Simulation summary

| compound | space group | case | theory | result |
|---|---|---|---|---|
| hexagonal Laves phase Be2Re | - | (10-10) surface, 3.8 Å thick film | r2SCAN meta-GGA | electronic DOS in a window of about ±0.2 eV centered on the Fermi energy 0.486 states/eV per atom |
| Ga1 Si2 Y2 | - | slab model of the (100) surface, slab thickness of about 8 Å, indexed in the ordered cell, Y atoms nearest the surface replaced with Lu | DFT (PBEsol) | electronic DOS in a window of about ±0.2 eV centered on the Fermi energy 0.555 states/eV per atom |
| Ca3 Mg4 Sc1 | P4/mmm | (110) surface, 13.4 Å thick film | MS-B86bl | electronic DOS in a window of about ±0.2 eV centered on the Fermi energy 0.897 states/eV per atom |
| AuCu2 | I41/amd | (001) surface, 5.7 Å film | r2SCAN+rVV10+SOC | electronic DOS in a window of about ±0.2 eV centered on the Fermi energy 0.340 states/eV per atom |
| Cu1 Mg1 Pd2 | - | slab model of the (110) surface, approx. thickness 11 Å, Al instead of the outermost Cu | DFT (PBEsol) | electronic DOS in a window of about ±0.2 eV centered on the Fermi energy 0.370 states/eV per atom |
| Ir4 Rh5 | I4/mmm | (110) surface, 11.4 Å thick film | HSE06 hybrid DFT | electronic DOS in a window of about ±0.2 eV centered on the Fermi energy 0.842 states/eV per atom |
| Co1 Ni2 | P-3m1 | (0001) surface, 6.0 Å thick film | r2SCAN meta-GGA | electronic DOS in a window of about ±0.2 eV centered on the Fermi energy 0.881 states/eV per atom; spin polarization near the Fermi level -67.76 %; maximum site-projected spin moment 1.906 μ_B |
| Co3 Ru1 | P-3m1 | - | HSEsol | electronic DOS in a window of about ±0.2 eV centered on the Fermi energy 0.428 states/eV per atom; spin polarization near the Fermi level -15.48 %; maximum site-projected spin moment 2.153 μ_B |